Simulation summary

When the reactant complex of the gas-phase ligand exchange Co(tmeda)Cl2 + SiH2I2 → Co(tmeda)ClI + SiH2ClI (quartet; tmeda: tetramethylethylenediamine) is calculated with ωB97X-D3(BJ), the Co-Cl distance (bond that the reaction breaks) is 2.23 Å, the Co-Cl Mayer bond order (bond that the reaction breaks) is 0.78, the Si-I distance (bond that the reaction breaks) is 2.42 Å, the Si-I Mayer bond order (bond that the reaction breaks) is 1.10, the Co-I distance (bond that the reaction forms) is 3.75 Å and the Co-I Mayer bond order (bond that the reaction forms) is 0.05.
When a C atom (in CH3Ga; bonded to 3 H and Ga) of reacted GaMe3 (split into CH3Ga (on N) and 2 × CH3 (on Si)) on bare β-Si$_3$N$_4$ (10$\bar{1}$0) surface (coverage 0.76 per nm²) is calculated with r2SCAN+rVV10 (remark: other products may be lower), the bond length C-H is 1.09 Å, the bond length C-Ga is 1.92 Å and the height above the adsorbate-free surface's top heavy atom is 3.1 Å.
We ran RPBE on r2SCAN geometries on an Y$_{Nb}$ center in NbN (space group P$\bar{6}$m2) (remark: not checked against measurements) and found that its solution energy (against bulk Y and bulk Nb) is 1.23 eV.
When the gas-phase protolysis Rh(EtCp)(chd) + N2H4 → Rh(NH2NH)(chd) + EtCpH (EtCpH: 1-ethylcyclopentadiene, chd: 1,3-cyclohexadiene) is calculated with transition-state theory with Eckart tunneling on PW6B95-D3(BJ)//ωB97X-D3(BJ) (remark: the same calculation in ωB97M-V missed its lab check on rates), the log10 of the rate constant in cm³ molecule⁻¹ s⁻¹ (100 °C, high-pressure limit) is -37.6, the log10 of the rate constant in cm³ molecule⁻¹ s⁻¹ (200 °C, high-pressure limit) is -32.7, the log10 of the rate constant in cm³ molecule⁻¹ s⁻¹ (300 °C, high-pressure limit) is -29.5 and the log10 of the rate constant in cm³ molecule⁻¹ s⁻¹ (400 °C, high-pressure limit) is -27.2.